Computed values

formula; space group; system; theory; remark; result; measured
potassium tin tribromide; Cmcm, orthorhombic; -; PET-OMAD-S (machine-learned potential); -; softest optical mode frequency at q = 0 (negative if unstable) 14.37 cm^-1; -
(100) WZnAl2 surface; I-4m2, tetragonal; thickness t = 7.4 Å; HSE06 hybrid DFT; doubtful: it includes the strain energy of another functional's geometry; E_surf 2.42 J m⁻²; -
galena (lead sulfide); Fm-3m, cubic; substitutional Sc impurity at the Pb site (ScPb), site fraction 1/27; r2SCAN meta-GGA; -; "cell length a 5.952 Å; average distance from the impurity site to the 6 nearest atoms 2.674 Å; ΔV_atom/V_atom -1.073 %"; -
Sr3Zn8Ga3; P-1, triclinic; neutral Zn monovacancy (VZn) (6-fold site), simulation box of 28 atoms; DFT (PBEsol); -; density of electronic states g(E) within roughly 0.4 eV on either side of the Fermi level 0.436 states/eV per atom; -
CsSnS3; P-1; (110) surface, 7.2 Å film; HISS; -; calculated minimum direct energy gap 3.633 eV; bulk CsSnS3 (triclinic, P-1): band gap 2.44 eV
CsRbTeF6; P3, trigonal; neutral native F interstitial (F(i)), relative to the pure elements, supercell of 27 atoms; DFT (PBEsol); -; E_form -0.96 eV; -
(10-11) Pd2Ni3 surface; R-3m, rhombohedral; thickness t = 6.8 Å; r²SCAN+rVV10; -; electron work function 4.76 eV; -
(100) LaCo2Ga5 surface; Immm, orthorhombic; thickness t = 4.0 Å; r²SCAN+rVV10; -; calculated energy band gap 0.00 eV; -
(100) Mg2Cd3Se2Te3 surface; I-4m2, tetragonal; thickness t = 4.5 Å; WC; -; ionization potential 5.75 eV; -
ZrTiAs2; P-3m1, trigonal; -; SevenNet-l3i5 (machine-learned potential); -; "elastic stiffness constant C44 83.40 GPa; ν_H 0.311; polycrystalline P-wave velocity 5.196 km/s; isotropic aggregate V_S 2.719 km/s; Debye temperature Θ_D from the average sound velocity 339.0 K"; -
CaAg2SiSe4; I222; (100) surface, 3.5 Å film; MS-PBEl; -; ionization potential 5.68 eV; -
Hf6ZrNbN8; C2, monoclinic; -; r2SCAN meta-GGA; -; "density of electronic states g(E) within roughly 0.4 eV on either side of the Fermi level 0.293 states/eV per atom; excess enthalpy over a mechanical mixture of C2/c Hf3NbN4 and C2/c Hf3ZrN4 -1.013 meV/atom"; -
FePt4Pd; -; film with its surfaces parallel to the (101) planes, roughly 11 Å in thickness, outermost Pt sites occupied by Ni; r2SCAN meta-GGA; -; "density of electronic states g(E) within roughly 0.2 eV on either side of the Fermi level 0.825 states/eV per atom; spin polarization near the Fermi level -38.74 %; largest atomic spin magnetic moment 3.411 μB"; -
(10-10) RhGe4 surface; P3121, trigonal; thickness t = 3.6 Å; r2SCAN meta-GGA; -; E_surf 0.98 J m⁻²; -
ZrTa7Co2Ni2; Cmm2, orthorhombic; -; EAM (force field); -; B_0 163 GPa; -
MgY2F8; C2/m; (001) surface, 8.6 Å film; DFT-LDA; doubtful: it includes the strain energy of another functional's geometry; E_surf 0.82 J m⁻²; -